DFT results

rhombohedral ordered Ga₀.₆₂₅Al₀.₃₇₅N (R3m, #160) was studied in GW (G0W0@r²SCAN), where its computed widest band gap in the vicinity of the Fermi level equals 3.687 eV and its computed E_LUMO − E_HOMO equals 3.687 eV. monoclinic Al₃PAs₂ (C2, #5) was studied in hybrid DFT (HSE06), where its unit-cell parameter a equals 12.55 Å, its b equals 5.609 Å, its c equals 7.941 Å, its density equals 3.279 g/cm³, its nearest-neighbor distance averaged over all atoms equals 2.407 Å and its β angle of the conventional unit cell equals 108.4 deg. Within hybrid DFT (HSE06), a (110)-oriented surface of cubic SrLaCoH₆ (F4̄3m, #216) (slab thickness = 7.7 Å) (remark: doubtful) is found to have a vacuum work function of 2.82 eV. Within r²SCAN+rVV10, NbMoCr2C2 (P4mm) is found to have a computed band-gap energy of 0.00 eV. Within hybrid DFT (HSE06), a (100)-oriented surface of tetragonal SnS (I4/m, #87) (slab thickness = 16.6 Å) is found to have a nearest-neighbor distance averaged over all atoms of 2.573 Å, a film thickness (nucleus to nucleus) of 14.46 Å and a minimum atomic pair distance r_min of 2.566 Å. Germanium at the lead position (next to 2 S and 4 Se) in tetragonal ordered PbS₀.₂Se₀.₈ (I4/m, #87) (1 of 15 replaced) was studied in hybrid DFT (HSE06) (remark: doubtful: it includes the strain energy of another functional's geometry), where its ΔE_sub equals 1.06 eV. Within OFR2, a neutral Ge-on-Pt antisite (5-fold site) in Ba2Pt3CuGe4 (P-4m2) (30-atom cell) is found to have a DOS within ~0.4 eV of EF of 0.485 states/eV per atom. Within hybrid DFT (HSE06), a (100)-oriented surface of tetragonal TiSiO₄ (P4̄2₁m, #113) (slab thickness = 8.7 Å) is found to have an electron affinity of 4.93 eV. Within hybrid DFT (HSE06), the (101) surface of Pd4Si (P4/nbm) (9.1 Å film) is found to have a vacuum work function of 4.74 eV. Within hybrid DFT (HSE06), orthorhombic Sc₃AlO (Pmmm, #47) is found to have a ΘD (elastic) of 457.3 K. Within r²SCAN+D3(BJ), a sheet of HfTa2SnSe8 (P2/m) (2 layers) is found to have a DOS within ~0.2 eV of EF of 0.212 states/eV per atom. Within DFT-PBEsol, Y4Cd4Al3Ga (Imm2) is found to have a DOS within ~0.4 eV of EF of 0.604 states/eV per atom. Within r²SCAN+D3(BJ)-ATM, arsenic at the tellurium position (site 3 of 4) in monoclinic Cd₃SeTe₂ (Cm, #8) (1 of 12 replaced) is found to have a ΔE_sub of 1.64 eV. Within r²SCAN+rVV10, a (100)-oriented surface of orthorhombic Co₃Si (Pmmn, #59) (slab thickness = 5.9 Å) is found to have a DOS within ~0.2 eV of EF of 0.761 states/eV per atom, a spin polarization ratio near the Fermi energy of -52.70 % and a largest atomic spin magnetic moment of 1.692 Bohr magnetons. Within DFT-PBEsol, a (100)-oriented surface of monoclinic Sc₅SiS₅ (C2/m, #12) (slab thickness = 5.5 Å) is found to have a specific surface energy of 1.69 J/m². Within DFT-PBEsol, rhombohedral Fe₂CoNi (R3m, #160) is found to have a frequency of the lowest Γ-point optical mode (negative values denote imaginary frequencies) of 56.52 1/cm. Within DFT (r2SCAN), a neutral palladium-on-niobium antisite (site 2 of 4) in monoclinic Nb₄IrPd₃Si₄ (Pm, #6) (24-atom simulation cell) is found to have a mean radial shift ⟨Δr⟩ of the defect's first neighbours (negative if inward) of -0.001 Å and a largest displacement of a host atom of 0.079 Å. Within DFT-PBEsol, Mg substituting for Al (site 3 of 4) in GaAl2N2P (P3m1) (1 in 16) is found to have a ΔE_sub of -0.19 eV. Arsenic at the silicon position (6-fold site) in hexagonal TaMoSi (P6̄2m, #189) (1 of 9 replaced) was studied in r²SCAN+SOC, where its DOS within ~0.4 eV of EF equals 0.300 states/eV per atom. Within r²SCAN+SOC, a neutral native copper interstitial in tetragonal Ca₂Pt₇CuP₃ (I4̄m2, #119) (26-atom simulation cell) is found to have a DOS within ~0.4 eV of EF of 0.400 states/eV per atom. A neutral missing gold atom in tetragonal LaAuGa₅ (P4/mmm, #123) (28-atom simulation cell) was studied in DFT (r2SCAN), where its DOS within ~0.4 eV of EF equals 0.407 states/eV per atom. cubic Ca₃InO (Pm3̄m, #221) was studied in r²SCAN+D3(BJ), where its volume per atom equals 22.7 Å^3/atom. chalcopyrite MgSiP₂ was studied in hybrid DFT (HSE06), where its computed widest band gap in the vicinity of the Fermi level equals 1.991 eV and its computed E_LUMO − E_HOMO equals 1.991 eV. Measurements on it find a band gap of 2.03 eV (chalcopyrite, 298 K, pseudodirect, E perpendicular to c, photoconductivity). A (101̄1)-oriented surface of rhombohedral Rh₂Pd₃ (R3̄m, #166) (slab thickness = 9.4 Å) was studied in DFT (r2SCAN), where its DOS within ~0.2 eV of EF equals 1.575 states/eV per atom.